First-principles data

| crystal | space group | system | method | remark | result |
|---|---|---|---|---|---|
| beta-Ga2O3 | C2/m, no. 12 | Zn at the Ga position, 4-coordinate Ga site, mean Ga–O bond length 1.84 Å, spin-only moments 1 μB (charge 0) and 0 μB (charge -1), charge -1 in a higher-lying local minimum | DFT (r2SCAN) | the host also self-traps holes; such energies were too low in their lab check | vertical photoionization energy (hole release from charge 0) 0.94 eV |
| ceria (CeO2) | Fm-3m | vacancy of O, net spin 0 μB at charge +2 and 1 μB at charge +1 | hybrid DFT (HSE06) | such energies were too low in their lab check | vertical photoionization energy (electron release from charge +1) 1.54 eV; vertical emission energy if radiative (hole capture at charge +1) 2.09 eV; vertical photoionization energy (hole release from charge +2) 3.60 eV |
| HfZrO4 (hafnium zirconium oxide) | Pc, no. 7 | complex of the O vacancy and La at the Zr position, at an O site coordinated by 1 Hf and 2 Zr (mean distance 2.11 Å), magnetic moment 1 μB in charge state +2 and 0 μB in charge state +1 | DD-r2SCAN | the host also self-traps holes; such values missed their lab check | vertical photoionization energy (hole release from charge +2) 2.23 eV |
| 4H-SiC | P63mc, no. 186 | complex of the C vacancy and O at the C position, C h site and C k site, spin polarization 0 μB at q=0, 1 μB at q=-1, metastable atomic arrangement at q=0 | HISS | such values missed their lab check | vertical photoionization energy (electron release from charge -1) 0.71 eV; vertical emission energy if radiative (hole capture at charge -1) 2.97 eV |
| monoclinic HfO2 | P21/c | Sc on Hf's site next to interstitial Cu, net spin 0 μB at charge +2 and 1 μB at charge +1 | DFT (r2SCAN) | the host also self-traps holes; such energies were too low in their lab check | vertical photoionization energy (hole release from charge +2) 1.54 eV |
| 3C-GaP | - | As at the Ga position, M_tot = 0 μ_B at q = 0, M_tot = 1 μ_B at q = -1 | DD-r2SCAN | such values missed their lab check | vertical photoionization energy (electron release from charge -1) 0.90 eV; vertical emission energy if radiative (hole capture at charge -1) 1.46 eV |
| bixbyite In2O3 | Ia-3 | Zn on In's site next to a vacancy of In, on the In site with 6 O neighbours at a mean 2.18 Å and the In site with 6 O neighbours at a mean 2.19 Å, net spin 4 μB at charge +2 and 3 μB at charge +1 | DD-r2SCAN | the same atoms are lower as another defect; the spin is unsure; the host also self-traps holes; such values missed their lab check | vertical photoionization energy (hole release from charge +2) 2.16 eV |